Task: estimate the PBE0 result for CdI2-type nickel(IV) oxide (biaxially strained by -1% in the (0001) plane).
Answer: calculated electronic band gap 3.07 eV

Task: estimate the PBE result for PbGeSi4 [Imm2] (remark: doubtful: so small a gap may close between the k-points).
Answer: calculated electronic band gap 0.06 eV

Task: estimate the GLLB-SC result for ordered Ge1.5Si1.5N4 [P-6] (-1% [0001] uniaxial strain).
Answer: calculated electronic band gap 5.14 eV

Q: What does HSE06 give for La4N2O3 [Pnnm]?
A: The calculated electronic band gap is 2.75 eV.

Task: estimate the r2SCAN+D3(BJ) result for Ga5AlN6 [R3] (+0.5% uniaxial strain along [0001]).
Answer: calculated electronic band gap 2.82 eV

Task: estimate the PBE result for In2AlAsSb2 [P3m1] (biaxially strained by -1.6% in the (0001) plane).
Answer: calculated electronic band gap 0.00 eV

Q: What does r2SCAN give for TaNb3C4 [Pm-3m]?
A: The calculated electronic band gap is 0.00 eV.

Q: What does rSCAN give for 24R-carborundum?
A: The calculated electronic band gap is 2.12 eV.
When it is measured, the band gap is 2.73 eV (24R, indirect, exciton energy gap (exciton binding energy not added), low temperature, optical absorption and luminescence).